{"compound": "β-Si3N4", "space_group": "P63/m", "system": "C on N's site, on the N site with 3 Si neighbours at a mean 1.74 Å, net spin 1 μB at charge 0 and 0 μB at charge -1, in a metastable form at charge 0", "method": "DD-r²SCAN", "remark": "such barriers missed their lab check, and real ones can be far lower", "Marcus barrier for valence-band hole capture by the -1 charge state [eV]": 0.95}
{"compound": "GaN", "system": "Zn atom occupying a Ga lattice site, total magnetic moment 1 μB for q = 0 and 0 μB for q = -1", "method": "HISS", "remark": "from an extrapolated curve; such barriers missed their lab check, and real ones can be far lower", "Marcus electron-capture barrier, q = 0 [eV]": 2.22, "Eb,p (classical, CC diagram, q = -1 before capture) [eV]": 0.00, "Marcus barrier for valence-band hole capture by the -1 charge state [eV]": 0.01}